Formula; System; Theory; Remark; net growth per cycle of silicon at a deposition temperature of 100 °C [atoms/nm²]; net growth per cycle of tungsten at a deposition temperature of 100 °C [atoms/nm²]
WSi2 film grown by thermal ALD from sequential WCl5 and Si2H6 exposures, in that order, on Si-terminated tetragonal-phase WSi2(112); doses: 10 Pa for 2 s then 100 Pa for 10 s, with 5 s purges; a mean-field microkinetic model on r2SCAN+rVV10//rev-vdW-DF2 (worse than guessing on published processes); "this model missed its lab check; some by-products' volatility is assumed; saturation is unsure, as dense layers rebuild the surface; no growth of WSi2, with solid WCl2 favoured; that may be false, as this functional puts deposition too far uphill; not yet steady"; -0.017; 0.00